Relaxed structures from a DFT study of Co on Si's site at the 30° Shockley partial in Si (Fd-3m)

They can include metastable forms and reference structures, such as a clean host or a free molecule. Learned potentials proposed many of the starting structures, and made any amorphous part.

The defect in the dipole's cell (CoSi575, charge -2), relaxed in r2SCAN:
576
Lattice="20.5541 -18.8822 0.9265 19.5229 18.8822 -0.7957 0 0 15.3992" pbc="T T T"
Si 11.988 9.036 -0.321
Si 27.572 9.811 -0.261
Si 16.496 5.891 -0.155
Si 25.386 6.663 -0.167
Si 25.364 9.012 -0.182
Si 14.227 9.82 -0.21
Si 14.248 12.189 -0.193
Si 16.549 3.534 -0.084
Si 23.232 3.528 -0.062
Si 23.173 5.88 -0.122
Si 18.722 6.67 -0.125
Si 18.702 9.027 -0.143
Si 20.927 9.807 -0.136
Si 20.935 12.164 -0.111
Si 23.157 12.947 -0.134
Si 16.491 12.963 -0.124
Si 16.544 15.324 -0.053
Si 23.191 15.304 -0.069
Si 21.022 2.74 -0.042
Si 18.79 16.109 -0.025
Si 12.382 -0.414 0.147
Si 18.919 -0.398 0.088
Si 14.553 0.389 0.075
Si 21.124 0.386 0.072
Si 19.054 -2.751 0.188
Si 12.427 -2.782 0.272
Si 25.785 -2.724 0.273
Si 28.09 -6.647 0.409
Si 10.29 -6.039 0.437
Si 10.287 -3.729 0.439
Si 30.317 -5.814 0.511
Si 30.328 -3.42 0.458
Si 8.051 -6.737 0.557
Si 5.877 -2.777 0.671
Si 32.583 -2.664 0.765
Si 5.95 -0.395 0.847
Si 3.785 0.408 0.937
Si 32.671 -0.261 1.009
Si 39.519 -0.404 1.07
Si 37.32 0.401 1.116
Si 4.064 2.764 1.16
Si 6.333 3.53 1.243
Si 6.378 5.896 1.32
Si 33.071 3.561 1.41
Si 33.115 5.909 1.467
Si 8.627 6.653 1.517
Si 28.711 6.69 1.612
Si 28.693 9.032 1.633
Si 10.872 9.851 1.577
Si 9.187 -0.626 1.719
Si 30.961 2.511 1.682
Si 10.95 2.694 1.679
Si 13.133 5.883 1.678
Si 26.51 5.881 1.744
Si 15.351 9.037 1.728
Si 13.174 3.519 1.762
Si 26.566 3.527 1.805
Si 19.841 5.881 1.809
Si 15.363 6.674 1.754
Si 22.059 6.662 1.802
Si 22.036 9.016 1.785
Si 17.584 9.815 1.777
Si 24.254 9.796 1.751
Si 24.254 12.145 1.773
Si 17.599 12.175 1.802
Si 19.831 12.956 1.822
Si 17.679 2.744 1.863
Si 24.36 2.744 1.861
Si 19.897 3.526 1.871
Si 19.88 15.313 1.892
Si 22.108 16.106 1.879
Si 15.601 -0.402 2.047
Si 22.28 -0.399 1.985
Si 11.248 0.367 2.043
Si 17.806 0.391 2.01
Si 24.487 0.39 1.955
Si 17.958 -16.111 2.086
Si 20.186 -15.318 2.072
Si 20.242 -12.958 2.149
Si 20.184 -3.536 2.121
Si 15.73 -2.756 2.135
Si 22.402 -2.751 2.128
Si 29.141 -0.169 2.1
Si 15.806 -12.178 2.199
Si 22.473 -12.171 2.168
Si 15.817 -9.825 2.229
Si 22.497 -9.808 2.2
Si 18.034 -9.033 2.194
Si 24.732 -9.019 2.248
Si 18.017 -6.679 2.184
Si 24.734 -6.649 2.23
Si 13.573 -5.911 2.246
Si 20.235 -5.891 2.176
Si 13.532 -3.557 2.198
Si 26.961 -3.454 2.233
Si 11.388 -9.074 2.348
Si 26.969 -5.838 2.308
Si 9.172 -2.887 2.33
Si 29.205 -2.587 2.332
Si 29.199 -9.846 2.402
Si 11.377 -6.734 2.372
Si 31.44 -6.647 2.463
Si 6.944 -5.964 2.5
Si 6.963 -3.623 2.546
Co 31.214 0.453 2.477
Si 33.681 -5.873 2.638
Si 33.711 -3.5 2.695
Si 7.255 0.364 2.696
Si 35.975 -2.75 2.794
Si 2.709 -0.407 2.854
Si 0.517 0.4 2.9
Si 36.113 -0.381 2.985
Si 33.902 0.455 3.045
Si 7.479 2.705 3.151
Si 34.181 2.795 3.295
Si 32.018 6.692 3.412
Si 9.75 3.435 3.536
Si 29.829 3.603 3.495
Si 9.753 5.828 3.475
Si 29.798 5.937 3.52
Si 11.988 9.037 3.529
Si 11.987 6.655 3.576
Si 14.224 9.83 3.637
Si 27.586 9.796 3.583
Si 14.317 2.736 3.728
Si 27.66 2.753 3.744
Si 16.491 5.886 3.695
Si 23.183 5.88 3.724
Si 18.718 6.667 3.725
Si 25.396 6.667 3.674
Si 18.702 9.025 3.704
Si 25.369 9.017 3.664
Si 20.928 9.807 3.712
Si 14.238 12.204 3.652
Si 20.941 12.165 3.735
Si 23.166 12.948 3.713
Si 16.483 12.97 3.723
Si 21.028 2.742 3.804
Si 16.543 3.527 3.767
Si 23.238 3.526 3.781
Si 16.528 15.333 3.792
Si 23.213 15.307 3.775
Si 18.772 16.113 3.824
Si 18.96 -0.396 3.926
Si 25.527 -0.393 3.925
Si 21.165 0.388 3.908
Si 27.703 0.388 3.878
Si 21.272 -16.114 3.989
Si 16.872 -15.311 4.034
Si 23.515 -15.321 4.018
Si 19.061 -2.751 4.035
Si 14.444 0.386 3.955
Si 16.913 -12.958 4.106
Si 23.576 -12.961 4.095
Si 19.133 -12.171 4.082
Si 19.147 -9.816 4.115
Si 21.371 -9.032 4.121
Si 21.356 -6.676 4.108
Si 16.904 -5.897 4.11
Si 23.581 -5.893 4.137
Si 16.853 -3.543 4.059
Si 23.534 -3.538 4.073
Si 12.42 -2.778 4.128
Si 25.752 -2.736 4.114
Si 12.232 -0.431 4.051
Si 25.819 -12.184 4.161
Si 12.506 -9.854 4.24
Si 25.847 -9.815 4.185
Si 14.71 -9.041 4.163
Si 14.695 -6.69 4.158
Si 28.084 -9.03 4.299
Si 28.095 -6.648 4.256
Si 10.247 -5.92 4.293
Si 10.229 -3.558 4.302
Si 30.343 -3.44 4.298
Si 8.049 -6.737 4.407
Si 30.329 -5.827 4.357
Si 5.918 -2.797 4.512
Si 32.615 -2.71 4.636
Si 6.13 -0.433 4.634
Si 3.921 0.39 4.737
Si 30.8 0.593 4.766
Si 39.437 -0.397 4.919
Si 32.88 -0.37 5.004
Si 37.222 0.402 4.96
Si 4.083 2.755 4.998
Si 6.347 3.52 5.075
Si 33.104 3.605 5.25
Si 6.386 5.89 5.16
Si 33.125 5.94 5.321
Si 30.906 2.837 5.4
Si 8.632 6.652 5.362
Si 10.873 9.85 5.429
Si 10.924 2.68 5.545
Si 13.124 5.872 5.53
Si 28.71 6.681 5.486
Si 28.695 9.026 5.495
Si 13.159 3.504 5.616
Si 26.501 5.894 5.601
Si 15.358 6.667 5.602
Si 22.061 6.662 5.647
Si 15.349 9.033 5.572
Si 22.036 9.015 5.632
Si 17.584 9.812 5.623
Si 24.254 9.792 5.599
Si 24.25 12.141 5.626
Si 17.602 12.173 5.642
Si 17.684 2.745 5.709
Si 24.346 2.745 5.719
Si 19.9 3.527 5.717
Si 26.544 3.546 5.652
Si 19.843 5.882 5.655
Si 19.835 12.955 5.665
Si 19.886 15.314 5.728
Si 22.116 16.107 5.715
Si 28.917 -0.363 5.782
Si 17.83 0.392 5.832
Si 24.445 0.392 5.848
Si 17.939 -16.117 5.942
Si 20.171 -15.323 5.928
Si 15.634 -0.403 5.853
Si 22.25 -0.4 5.867
Si 20.23 -12.964 5.999
Si 15.815 -12.163 6.045
Si 22.461 -12.177 6.019
Si 22.486 -9.817 6.05
Si 18.037 -9.029 6.045
Si 18.017 -6.676 6.038
Si 20.234 -5.891 6.028
Si 13.538 -3.561 6.045
Si 20.181 -3.537 5.973
Si 15.736 -2.757 5.977
Si 22.397 -2.752 5.98
Si 11.098 0.348 5.993
Si 15.821 -9.814 6.079
Si 24.719 -9.035 6.099
Si 24.713 -6.673 6.078
Si 13.578 -5.915 6.088
Si 26.912 -3.516 6.073
Si 29.2 -9.846 6.25
Si 11.388 -9.079 6.169
Si 11.381 -6.74 6.172
Si 26.944 -5.88 6.153
Si 29.139 -2.692 6.151
Si 31.442 -6.65 6.318
Si 9.146 -2.876 6.307
Si 6.939 -5.967 6.353
Si 6.946 -3.629 6.423
Si 33.685 -5.883 6.504
Si 33.723 -3.512 6.576
Si 2.756 -0.403 6.638
Si 7.095 0.392 6.647
Si 35.986 -2.756 6.661
Si 0.555 0.399 6.69
Si 36.134 -0.391 6.906
Si 9.146 -0.622 6.961
Si 33.926 0.426 7.002
Si 7.45 2.723 7.02
Si 34.149 2.784 7.153
Si 9.745 5.833 7.328
Si 32.023 6.715 7.269
Si 9.735 3.444 7.391
Si 29.843 3.548 7.393
Si 29.823 5.903 7.396
Si 11.984 6.654 7.427
Si 11.989 9.033 7.378
Si 27.574 9.806 7.428
Si 16.497 5.891 7.543
Si 25.385 6.669 7.529
Si 25.363 9.016 7.516
Si 14.229 9.817 7.487
Si 14.254 12.185 7.502
Si 14.331 2.736 7.574
Si 27.652 2.766 7.578
Si 16.551 3.534 7.615
Si 23.227 3.529 7.636
Si 23.173 5.882 7.577
Si 18.723 6.669 7.573
Si 18.703 9.027 7.553
Si 20.929 9.806 7.561
Si 20.936 12.164 7.585
Si 23.158 12.947 7.563
Si 16.497 12.958 7.571
Si 16.555 15.317 7.639
Si 23.191 15.304 7.626
Si 27.807 0.418 7.697
Si 21.018 2.741 7.658
Si 18.798 16.108 7.671
Si 21.283 -16.117 7.829
Si 12.384 -0.414 7.847
Si 18.918 -0.398 7.79
Si 25.608 -0.394 7.764
Si 14.556 0.389 7.776
Si 21.122 0.387 7.774
Si 16.852 -15.318 7.889
Si 23.526 -15.326 7.856
Si 23.58 -12.966 7.937
Si 19.127 -12.176 7.934
Si 16.846 -3.539 7.912
Si 23.532 -3.536 7.924
Si 19.054 -2.751 7.887
Si 16.904 -12.961 7.957
Si 25.823 -12.194 8.006
Si 19.146 -9.818 7.965
Si 25.845 -9.824 8.033
Si 14.707 -9.036 8.015
Si 21.37 -9.033 7.972
Si 14.686 -6.686 8.012
Si 21.356 -6.676 7.959
Si 16.897 -5.893 7.962
Si 23.582 -5.894 7.988
Si 12.428 -2.782 7.971
Si 25.756 -2.744 7.964
Si 12.492 -9.822 8.095
Si 28.083 -9.037 8.149
Si 28.085 -6.657 8.106
Si 10.291 -6.04 8.135
Si 10.288 -3.73 8.137
Si 30.319 -3.441 8.149
Si 30.32 -5.831 8.207
Si 8.052 -6.741 8.251
Si 5.878 -2.78 8.368
Si 32.593 -2.71 8.506
Si 5.949 -0.396 8.538
Si 3.783 0.408 8.623
Si 39.548 -0.406 8.748
Si 37.359 0.399 8.787
Si 32.807 -0.366 8.942
Si 4.064 2.762 8.856
Si 6.333 3.529 8.941
Si 6.378 5.895 9.019
Si 33.111 3.608 9.124
Si 33.13 5.946 9.174
Si 8.627 6.651 9.217
Si 28.699 6.715 9.318
Si 28.688 9.051 9.336
Si 10.874 9.846 9.277
Si 9.184 -0.626 9.418
Si 10.95 2.694 9.378
Si 30.902 2.873 9.359
Si 13.133 5.882 9.378
Si 26.503 5.896 9.447
Si 15.353 9.034 9.426
Si 13.174 3.518 9.462
Si 26.547 3.544 9.507
Si 19.842 5.883 9.509
Si 15.364 6.671 9.453
Si 22.061 6.663 9.503
Si 22.037 9.017 9.485
Si 17.587 9.811 9.475
Si 24.255 9.797 9.451
Si 24.253 12.146 9.472
Si 17.604 12.17 9.499
Si 19.835 12.953 9.52
Si 17.68 2.745 9.564
Si 24.348 2.746 9.565
Si 19.898 3.527 9.573
Si 19.887 15.31 9.588
Si 22.114 16.105 9.576
Si 15.605 -0.4 9.749
Si 22.268 -0.399 9.697
Si 28.82 -0.373 9.684
Si 11.246 0.367 9.742
Si 17.811 0.392 9.715
Si 24.468 0.392 9.672
Si 17.962 -16.115 9.782
Si 20.188 -15.319 9.769
Si 20.239 -12.962 9.846
Si 20.182 -3.535 9.822
Si 15.732 -2.754 9.836
Si 22.399 -2.752 9.83
Si 15.819 -12.159 9.9
Si 22.469 -12.179 9.866
Si 15.823 -9.81 9.929
Si 22.488 -9.819 9.899
Si 18.039 -9.027 9.894
Si 24.72 -9.039 9.947
Si 18.019 -6.674 9.885
Si 24.71 -6.676 9.928
Si 13.575 -5.908 9.946
Si 20.236 -5.89 9.877
Si 13.533 -3.555 9.898
Si 26.901 -3.523 9.928
Si 11.388 -9.067 10.049
Si 26.94 -5.885 10.006
Si 9.171 -2.887 10.028
Si 29.125 -2.701 10.012
Si 30.89 0.612 9.963
Si 29.199 -9.848 10.102
Si 11.378 -6.729 10.073
Si 31.446 -6.654 10.162
Si 6.946 -5.969 10.199
Si 6.963 -3.627 10.244
Si 33.697 -5.901 10.345
Si 33.742 -3.537 10.409
Si 7.248 0.363 10.394
Si 36.011 -2.771 10.497
Si 2.725 -0.408 10.546
Si 0.54 0.4 10.588
Si 36.293 -0.415 10.704
Si 34.129 0.388 10.774
Si 7.478 2.704 10.85
Si 34.2 2.766 10.994
Si 32.029 6.713 11.123
Si 9.749 3.434 11.236
Si 9.752 5.827 11.176
Si 11.988 9.036 11.231
Si 29.8 3.708 11.26
Si 29.79 6.016 11.251
Si 11.986 6.654 11.277
Si 14.228 9.818 11.34
Si 27.587 9.796 11.296
Si 14.317 2.736 11.428
Si 27.657 2.771 11.433
Si 16.491 5.886 11.395
Si 23.183 5.881 11.428
Si 18.718 6.668 11.425
Si 25.395 6.672 11.381
Si 18.702 9.026 11.405
Si 25.368 9.021 11.368
Si 20.928 9.808 11.412
Si 14.248 12.187 11.359
Si 20.942 12.166 11.437
Si 23.166 12.949 11.414
Si 16.493 12.956 11.426
Si 21.03 2.743 11.509
Si 16.543 3.528 11.468
Si 23.239 3.527 11.49
Si 16.548 15.314 11.496
Si 23.213 15.307 11.476
Si 18.789 16.107 11.525
Si 18.965 -0.394 11.635
Si 25.537 -0.392 11.64
Si 21.173 0.39 11.625
Si 27.712 0.406 11.594
Si 21.279 -16.114 11.685
Si 16.884 -15.314 11.732
Si 23.52 -15.321 11.716
Si 19.064 -2.748 11.739
Si 14.443 0.386 11.655
Si 16.918 -12.958 11.805
Si 23.578 -12.961 11.794
Si 19.138 -12.171 11.782
Si 19.148 -9.815 11.815
Si 21.372 -9.032 11.822
Si 21.355 -6.675 11.81
Si 16.908 -5.892 11.812
Si 23.58 -5.894 11.839
Si 16.856 -3.539 11.761
Si 23.531 -3.537 11.777
Si 12.419 -2.777 11.828
Si 25.751 -2.741 11.82
Si 12.23 -0.431 11.751
Si 25.82 -12.185 11.861
Si 12.51 -9.837 11.945
Si 25.846 -9.817 11.886
Si 14.715 -9.03 11.865
Si 14.697 -6.681 11.86
Si 28.085 -9.033 12
Si 28.093 -6.653 11.956
Si 10.246 -5.918 11.994
Si 10.227 -3.556 12.002
Si 30.342 -3.442 11.994
Si 8.049 -6.737 12.112
Si 30.331 -5.83 12.051
Si 5.919 -2.798 12.212
Si 32.634 -2.73 12.329
Si 6.128 -0.434 12.336
Si 3.918 0.39 12.443
Si 30.953 0.606 12.42
Si 39.511 -0.407 12.629
Si 33.016 -0.401 12.671
Si 37.329 0.4 12.676
Si 4.083 2.755 12.699
Si 6.347 3.52 12.776
Si 33.138 3.605 12.948
Si 6.387 5.89 12.861
Si 33.142 5.943 13.021
Si 30.939 2.853 13.092
Si 8.632 6.653 13.063
Si 10.873 9.855 13.129
Si 10.923 2.68 13.245
Si 13.124 5.872 13.231
Si 28.715 6.684 13.233
Si 28.696 9.029 13.217
Si 13.158 3.504 13.316
Si 26.506 5.894 13.304
Si 15.358 6.665 13.304
Si 22.06 6.663 13.349
Si 15.35 9.03 13.277
Si 22.035 9.016 13.334
Si 17.584 9.81 13.327
Si 24.253 9.794 13.302
Si 24.249 12.143 13.328
Si 17.683 2.746 13.41
Si 24.358 2.745 13.425
Si 19.9 3.528 13.42
Si 26.557 3.545 13.363
Si 19.842 5.883 13.357
Si 17.604 12.171 13.351
Si 19.836 12.954 13.369
Si 19.888 15.312 13.436
Si 22.118 16.107 13.42
Si 29.016 -0.336 13.45
Si 17.827 0.393 13.533
Si 17.962 -16.114 13.639
Si 20.187 -15.316 13.625
Si 15.632 -0.402 13.553
Si 22.282 -0.395 13.581
Si 24.491 0.394 13.58
Si 20.239 -12.958 13.7
Si 15.827 -12.156 13.745
Si 22.468 -12.171 13.72
Si 18.042 -9.024 13.746
Si 18.021 -6.672 13.739
Si 20.239 -5.887 13.73
Si 13.538 -3.56 13.746
Si 20.187 -3.532 13.676
Si 15.735 -2.756 13.678
Si 22.405 -2.749 13.687
Si 11.095 0.348 13.692
Si 15.826 -9.808 13.78
Si 22.491 -9.811 13.75
Si 24.725 -9.028 13.799
Si 24.721 -6.664 13.778
Si 13.578 -5.913 13.789
Si 26.928 -3.499 13.776
Si 29.163 -2.675 13.849
Si 11.388 -9.074 13.875
Si 11.38 -6.736 13.874
Si 26.954 -5.868 13.853
Si 29.201 -9.844 13.952
Si 31.44 -6.642 14.021
Si 9.145 -2.875 14.008
Si 6.937 -5.965 14.056
Si 6.945 -3.627 14.125
Si 33.689 -5.89 14.202
Si 33.729 -3.523 14.273
Si 7.092 0.392 14.35
Si 35.996 -2.765 14.351
Si 2.764 -0.404 14.356
Si 0.566 0.399 14.419
Si 36.209 -0.406 14.579
Si 34.029 0.422 14.647
Si 9.144 -0.622 14.663
Si 7.449 2.723 14.721
Si 34.178 2.783 14.854
Si 9.745 5.833 15.029
Si 32.029 6.707 14.969
Si 9.734 3.444 15.092
Si 29.855 5.838 15.114
Si 11.983 6.655 15.127
Si 29.92 3.453 15.159
Si 14.33 2.736 15.274
Si 27.691 2.761 15.272
Si 21.287 -16.115 15.533
Si 25.72 -0.373 15.485
Si 27.969 0.434 15.457
Si 16.871 -15.311 15.583
Si 23.528 -15.324 15.559
Si 23.583 -12.963 15.639
Si 19.135 -12.17 15.634
Si 16.846 -3.54 15.611
Si 23.555 -3.521 15.627
Si 16.914 -12.957 15.657
Si 25.825 -12.19 15.707
Si 19.152 -9.813 15.666
Si 25.849 -9.819 15.734
Si 14.708 -9.039 15.716
Si 21.377 -9.025 15.673
Si 14.686 -6.689 15.712
Si 21.367 -6.668 15.66
Si 16.896 -5.894 15.662
Si 23.595 -5.88 15.689
Si 12.494 -9.828 15.793
Si 28.084 -9.029 15.851
